Computed values

crystal  symmetry  method  result
Li2PaBr6  P-31m  r2SCAN+rVV10  monolayer total magnetic moment 1 μB per formula unit; out-of-plane distance between a layer's outermost nuclei 3.11 Å; monolayer strain on release from the crystal 0.2 %; basal spacing of the crystal 6.32 Å; shortest interatomic distance between layers 3.89 Å
monoclinic CuF3  C2/m, monoclinic  r2SCAN+rVV10  monolayer total magnetic moment 2 μB per formula unit; out-of-plane distance between a layer's outermost nuclei 2.05 Å; basal spacing of the crystal 4.39 Å; shortest interatomic distance between layers 2.81 Å
GeIrS4  C2/m  r2SCAN+rVV10  monolayer total magnetic moment 0.70 μB per formula unit; out-of-plane distance between a layer's outermost nuclei 2.65 Å; basal spacing of the crystal 5.38 Å; shortest interatomic distance between layers 3.36 Å
tetragonal FeSe2V  P-4m2, tetragonal  r2SCAN+rVV10  monolayer total magnetic moment 1 μB per formula unit; out-of-plane distance between a layer's outermost nuclei 3.22 Å; monolayer strain on release from the crystal -0.2 %; basal spacing of the crystal 5.94 Å; shortest interatomic distance between layers 3.80 Å
monoclinic CrRhSe4  C2/m, monoclinic  r2SCAN+rVV10  monolayer total magnetic moment 2.67 μB per formula unit; out-of-plane distance between a layer's outermost nuclei 3.06 Å; basal spacing of the crystal 5.40 Å; shortest interatomic distance between layers 3.30 Å
monoclinic CoMnSe4  P2/m, monoclinic  r2SCAN+rVV10  monolayer total magnetic moment 2.85 μB per formula unit; out-of-plane distance between a layer's outermost nuclei 2.89 Å; basal spacing of the crystal 5.44 Å; shortest interatomic distance between layers 3.39 Å
monoclinic AsCrTe4  P2/m, monoclinic  r2SCAN+rVV10  monolayer total magnetic moment 2.13 μB per formula unit; out-of-plane distance between a layer's outermost nuclei 3.31 Å; basal spacing of the crystal 5.79 Å; shortest interatomic distance between layers 3.26 Å
NaReBr6  C2/m  r2SCAN+rVV10  monolayer total magnetic moment 2 μB per formula unit; out-of-plane distance between a layer's outermost nuclei 3.58 Å; basal spacing of the crystal 5.45 Å; shortest interatomic distance between layers 3.69 Å